DFT results

According to r2SCAN, Hf substituting for In (site 1 of 2) in In2GaAl3P6 (P3m1) (1 in 6) (remark: doubtful) has a net μ_spin per cell of 0.495 μB and a maximum local spin moment of 0.189 μB.